DFT results

At the B3LYP-D4/C-PCM level, the second intermediate in the aqueous oxidation of the Si-Sb bond of SiH2(OH)-SbH2 (a cluster model of antimony-doped silicon) by H2O2 with F⁻ (3 further explicit waters, etchant at 1 mol/L, its parts already together, multistep oxidation; at this point: with the bond broken and a new group on the center) shows a Si-Sb distance (bond to the leaving group) of 4.092 Å.